First-principles data

- SiCl2F3I in #64, at 0.5 GPa: r²SCAN+D3(BJ) (remark: without LO-TO splitting) highest zone-center phonon 1024 cm⁻¹
- Rh3CuAl2 in P3m1: MACE-MPA-0 (machine-learned potential) (remark: without LO-TO splitting) highest zone-center phonon 331 cm⁻¹
- Cu4UO5 in #87: PBEsol (remark: without LO-TO splitting) highest zone-center phonon 636 cm⁻¹
- Zr2Sn2S7Se in #156: rVV10 (remark: without LO-TO splitting) highest zone-center phonon 328 cm⁻¹